With r2SCAN+rVV10, we obtain for the reaction Hf(NEtMe)4 → C12H31HfN4* + H* (by C-H scission; Hf(NEtMe)4 = tetrakis(ethylmethylamido)hafnium) at a full inhibitor layer of bis(dimethylamino)dimethylsilane (bound by SiMe2(NMe2)2 → SiC6H17N2* + ½ H2; 1.9 per nm²) on bare Ru(0001) (1.57 nm² cell) (remark: the inhibitors move aside, over an unknown barrier) an interatomic distance between the reacting carbon and hydrogen atoms at the transition state of 1.57 angstrom, an interatomic distance between the reacting hydrogen and ruthenium atoms at the transition state of 3.37 angstrom and an interatomic distance between the reacting carbon and ruthenium atoms at the transition state of 2.31 angstrom.